First-principles data

According to HSE06 hybrid DFT, near-interfacial O_i defect in an a-HfO2/a-SiO2 stack (1.8 Å into the amorphous HfO2 from interface 2, bonded to 4 Hf at charge +2, bonded to 2 Hf + 1 Si at charge -2) (remark: one site in one model; shallow levels aren't counted; includes a wider rearrangement of the stack; the defect moves or rebonds away from this site; its depth differs with its charge) has a most stable defect charge state with the Fermi energy at the amorphous HfO2 valence-band edge of 2 e and a charge state of lowest formation energy at the conduction band minimum of amorphous HfO2 of -2 e.